Calculated properties

EAM (force field) gives CoAg [R-3m] (at 3 gigapascals) a volume of 14.0 Å³ per atom.

PET-OMAD-S (machine-learned potential) gives CSi7 [Pmm2] a volume of 17.1 Å³ per atom.